Simulation summary

According to r²SCAN, an O atom (bonded to 1 In, 1 Ga and 1 Zn; 2.99 Å from the defect) at an O vacancy holding one H (charge +1; as H on metal; the missing O was bonded to 2 In and 1 Ga; nearest metals Ga at 1.8 Å, In at 2.0 Å, In at 2.4 Å, Zn at 3.2 Å and Zn at 3.3 Å) in a-InGaZnO4 model prepared by cooling at 3 K/ps (remark: not checked against measurements; a learned potential made the glass; without the cell's charged background, about 0.2 eV higher per unit of positive charge; with the core hole its sign may differ) has an O 1s BE shift (initial state only) vs. mean O BE of the defect-free film of 0.56 eV and an initial-state ΔBE(O 1s) vs. the same atom without the defect of 0.18 eV. According to r2SCAN-D4//PBE0-D3(BJ), the gas-phase reaction InH3(PH3) → InH3 + PH3 (remark: this method missed its lab check) has a bond dissociation enthalpy at 298 K of 45.0 kJ/mol. According to ωB97X-D3(BJ), gaseous TaHCl4⁺ (doublet, cation of: tetrachlorohydridotantalum) has a largest Cl–Ta–H bond angle of 180 deg. According to r2SCAN+rVV10, HfO2 (polar orthorhombic Pca2₁) doped with Sr on 3.12% of the cation sublattice and charge-balanced by vacancies on 1.56% of O sites ((111) film, +2% epitaxial strain, one Hf31SrO63 SQS supercell) has a crystal density of 10.079 g cm⁻³ and an effective IR-active phonon frequency of 283 cm^-1. At the harmonic transition-state theory on RPBE//rev-vdW-DF2 level, bond scission in SiH3N(CH3)2* to give N(CH3)2* and SiH3* on ZrSi2(021) with Si termination (axis convention c < a < b) (remark: the path may rise further; only an estimate, as no saddle converged) shows a log10 of the backward rate constant in site⁻¹ s⁻¹ at 300 °C and unit coverages of 0.0 and a reactive sticking coefficient at 300 °C (log10) of -9.3. According to scalar-relativistic ωB97M-V, the Si + I system (two neutral atoms in free space) (lowest electronic state found, relative to the separated-atom limit) (remark: not checked against measurements) has an interatomic potential at 0.25 Å of 7873.5 eV, an interatomic potential at 0.3 Å of 5255.9 eV, an interatomic potential at 0.35 Å of 3629.0 eV, an interatomic potential at 0.4 Å of 2556.9 eV, an interatomic potential at 0.45 Å of 1853.2 eV and an interatomic potential at 0.5 Å of 1382.4 eV. According to LDA, TiO2 in the rutile structure with Al on 1 of the Ti sites and Cl on 1 of the O sites in 16 formula units (Cm symmetry, lowest in energy of the configurations tested, zero-stress cell, axes as in ideal rutile (a ≤ b), single domain at constant strain and 0 K) (remark: the same calculation in r2SCAN+rVV10 missed its lab check; the rutile cell can't hold a distortion that may lower it; seems to include a switch that may be irreversible; the cell is polar, so this may be a frozen ferroelectric's response; undoped rutile TiO2 comes out much too soft) has a c-axis relative permittivity between −1 and +1 MV/cm of 247, an induced polarization at 1 MV/cm in the stiffer direction along the c axis of 16.45 μC/cm2, an energy-storage density W at E = 1 MV/cm (E ∥ c, stiffer polarity) of 6.25 J/cm³, a ΔPc at 1 MV/cm (E ∥ c, softer sense) of 27.15 μC/cm2 and an energy stored per unit volume at 1 MV/cm with the field along c in the more easily polarised sense of 7.68 J/cm³. According to transition-state theory on ωB97M-V//r2SCAN+rVV10, the reaction [C5HF6O2]* + HfCl4 → Cl* + [C5HF6O2]HfCl3 at a full inhibitor layer of hexafluoroacetylacetone (enol) (bound by Hhfac + NH2* → C5HO2F6* + NH3; 1.7 per nm²), less one molecule per cell, on amorphous Si3N4 surface with 4.3 NH2 nm⁻² and 4.3 NH nm⁻² (surface cell area 1.16 nm², p = 10 Pa) (remark: not checked against measurements; from a constrained structure, not a true saddle; its edge-sharing tetrahedra may be unusually reactive; one patch of a glass that a learned potential made; other bonds change too; the slab has a lower form; with estimated vibrations) has a log10(r_net / s⁻¹) per site at 150 °C, competing reactions neglected of -13.6, a log10(r_net / s⁻¹) per site at 250 °C, competing reactions neglected of -8.5 and a log10(r_net / s⁻¹) per site at 350 °C, competing reactions neglected of -5.1. At the LDA level, TiO2 in the rutile structure with Ti partially replaced by Al and Sb (4 and 4, respectively, in 8 formula units) (lowest arrangement found, stress-free, space group P-421m, the ideal rutile cell's axes a ≤ b, single domain at 0 K and fixed strain) (remark: the same calculation in r2SCAN+rVV10 missed its lab check; undoped rutile TiO2 comes out much too soft) shows a directionally averaged static relative permittivity εr of 10.9, a total (electronic + ionic) dielectric constant along a of 11.7, a zero-frequency dielectric constant for E ∥ b of 11.7 and a static permittivity εc of 9.32. At the ωB97M-V//ωB97X-D3(BJ) level, the gas-phase dissociation VOF2 → VF2 + O (remark: not checked against measurements; unsure, as CCSD(T) disagrees) shows a 0 K bond dissociation energy of 5.56 eV. According to r2SCAN+rVV10, the band of the bend of OH bonded to Si (mixed with the Si-O stretch of OH bonded to Si; one mode per cell) at the reacting site before the step O-SiH3* + H2O → O-SiH2(OH)* + H2 (earlier: SiH3(NiPr2) binds at O-H and loses NiPr2 as HNiPr2) on hydroxylated α-cristobalite SiO2(101) (single silanols, 4.9 OH/nm²) (cell covering 1.6 square nanometres) has an assigned motion's contribution to the vibrational band of 55 %. At the PBEsol level, Ir3Si (I4/mcm) (r2SCAN structure) shows an a-axis ρ₀λ figure of merit in the constant-mean-free-path approximation of 19.6 ×10⁻¹⁶ Ω m², a (ρ₀λ)_c, constant mean free path of 18.6 ×10⁻¹⁶ Ω m² and a constant-mean-free-path ρλ (harmonic mean over the three principal axes) of 19.3 ×10⁻¹⁶ Ω m². At the RPBE//r2SCAN+rVV10 level, the reaction Al(acac)2* + F* → Al vacancy + AlF(acac)2(g) at a top Al atom (originally bonded to 3 F and 3 O) on fluorinated α-Al2O3(0001), θ(F) = 10.2 nm⁻² (rebuilt surface geometry, in-plane cell area 1.37 nm²) (remark: not checked against measurements; crowded by its periodic images; the starting site has a lower form; the surface has many rebuilt forms, and lower ones may exist) shows a desorption energy of the volatile etch product of 2.25 eV. According to RPBE//rev-vdW-DF2, Cl(ads) on Mo(111) (remark: the same calculation in rev-vdW-DF2 missed its lab check on binding energies) has a Gibbs adsorption energy within the harmonic approximation at 200 °C and 10 Pa of -2.94 eV, a Gibbs adsorption energy within the harmonic approximation at 300 °C and 10 Pa of -2.75 eV and a Gibbs adsorption energy within the harmonic approximation at 400 °C and 10 Pa of -2.55 eV. According to HSE06 ΔSCF on r2SCAN geometries, an O atom (neighbours Ga at 1.83 Å (which has 4 O), Zn at 1.95 Å (4 O), In at 2.21 Å (6 O), Zn at 2.26 Å (4 O); 2.95 Å from the defect) at an O vacancy (charge 0; the missing O was bonded to 1 In, 1 Ga and 1 Zn; nearest metals Ga at 1.6 Å, Zn at 1.8 Å, In at 2.0 Å, Zn at 3.4 Å and Ga at 3.5 Å) in In-Ga-Zn oxide (amorphous, 1:2:1 metal atomic ratio) (remark: not checked against measurements; a learned potential made the glass) has a core-electron binding energy shift ΔCEBE of O 1s from the O mean in the defect-free film of -0.05 eV. According to PBEsol with a finer k-mesh on r2SCAN+rVV10 geometries, a polar Pca2_1 Hf0.5Zr0.5O2(001) slab between the (110) faces of two iridium electrodes shorted together (ferroelectric: ordered alloy, 8 cation layers, single domain, electrodes: FCC Ir strained to the ferroelectric, interfaces: abrupt, polarization reference: cubic fluorite) (remark: the same calculation in HSE06 missed its lab check) has an electron Schottky barrier height with polarization pointing away from the interface of 1.97 eV, an electron Schottky barrier height with polarization pointing toward the interface of 2.06 eV, a hole barrier height for polarization directed away from the interface of 2.07 eV and a hole barrier height for polarization directed toward the interface of 1.98 eV.